formula, symmetry, system, theory, result
BaPt2In(11-20) slab, "P63/mmc, hexagonal", slab thickness = 11.6 Å, DFT (r2SCAN), work function 3.22 eV
1T-TiSe2, "P-3m1, trigonal", "silicon substituting for selenium, 1 out of 18", r2SCAN+rVV10, DOS near E_F (about ±0.4 eV) 0.340 states/eV per atom